Simulation summary

According to r²SCAN, Sc$_2$Y$_4$ZnMgN$_2$ in I4/mmm (remark: doubtful: the cell and its end members may not have kept one structure) has an energy of mixing from MgY2ScN and ZnY2ScN in the P4/mmm structure of 9.474 meV/atom.